Mg5S3Te2 [Imm2] / hybrid DFT (HSE06) / theoretical VBM–CBM gap 2.58 eV
SnBiO2Br [I4mm] / TM / electron band mass 0.28 m_e
hexagonal NiMoP₂ [P6₃/mmc] / DFT (PBEsol) / ρ(300 K) 20.5 μΩ-cm
rhombohedral InSc₃SeTe₅ [R3m] / r2SCAN+D3(BJ) / min. optical phonon freq. at Γ (imag. as negative) -30.28 cm⁻¹
tetragonal LaHgAsO [P4/nmm] / SevenNet-0 (machine-learned potential) (remark: without LO-TO splitting) / top zone-centre optical mode 390 cm⁻¹
cubic MgScAg₄ [F-43m] / PET-OMat-S (machine-learned potential) / Poisson's ratio (Hill) 0.333 / longitudinal wave speed cL in a polycrystal 3.978 km s⁻¹ / transverse wave speed cT in a polycrystalline solid 1.989 km s⁻¹ / Debye temperature ΘD from the average sound velocity 245.7 K
rhombohedral Ca₂Pt₃Zn [R-3m] / DFT (r2SCAN) / ρ(300 K) 14.7 μΩ-cm
monoclinic MgNb₂S₆ [C2/m], keeping the MgV₂S₆ lattice / DFT (r2SCAN) (remark: without LO-TO splitting) / top zone-centre optical mode 511 cm⁻¹